First-principles data

crystal; symmetry; case; theory; work function [eV]
Ta3Ru; P4/mmm; (102) surface; DFT-r2SCAN; 4.62
K6 O1 (10-11); P63/m, #176; -; DFT-r2SCAN; 2.17
Li12MgZn12In4Ge16; I-43m; (100) surface; DFT-PBEsol; 3.78
C3 Ti1 V2 (10-1); C2/m, #12; -; DFT-r2SCAN; 4.03
Ca6Pb2ON; Fm-3m; (211) surface; DFT-r2SCAN; 2.71
Nb2 Ti1 (113); Fmmm, #69; -; r2SCAN+rVV10; 4.55
ordered Ba0.5Ca0.5Ag2 (0001); P6/mmm, #191; -; DFT-r2SCAN; 1.95
YPd2B2C; I4/mmm; (213) surface; DFT-r2SCAN; 3.80
Ga2 Li1 Pd1 (110); Fm-3m, #225; -; DFT-r2SCAN; 3.68
Ba6SrBi3F8; P4/mmm; (101) surface; DFT-PBEsol; 2.12
Al6 Cu2 Ni1 (116); I4/mmm, #139; NM calculation; DFT-r2SCAN; 4.54
Cu2 Li3 Zn4 (0001); P-3m1, #164; -; DFT-r2SCAN; 2.78
Au4 Cs1 (001); Fmmm, #69; -; r2SCAN+rVV10; 1.53
Al2 Ge2 Tb1 (0001); P-3m1, #164; -; DFT-r2SCAN; 4.14
Hg2 Po1 Se1 (10-1); P2/m, #10; -; r2SCAN+rVV10; 4.86
As1 Li6 Pd5 (10-11); P-62m, #189; -; DFT-r2SCAN; 3.28
Ta3Sb; Pm-3n; (100) surface; DFT-PBEsol; 4.01
FeNiPtCu; Pmmm; (111) surface; DFT-r2SCAN; 4.99
B4 Fe1 Gd2 Os1 (101); P21/m, #11; -; DFT-r2SCAN; 2.67
Au5 Tb3 Zn6 (013); Immm, #71; -; DFT-r2SCAN; 3.40
Ag3 Au2 K1 (30-31); P6/mmm, #191; -; DFT-r2SCAN; 3.60
Al1 Be1 Ni2 (110); Fm-3m, #225; NM calculation; DFT-r2SCAN; 4.95
B1 Ni4 Si1 (001); Pnma, #62; NM calculation; DFT-r2SCAN; 4.91
TiB12; Fm-3m; (331) surface; DFT-r2SCAN; 4.50